DFT results

Within r²SCAN, Na₃AsO₃S (space group R3c, #161) is found to have an energy above hull (E_hull) of 1 meV per atom, a cohesion energy of 3.84 eV per atom and a crystallographic density Dx of 2.94 g cm⁻³.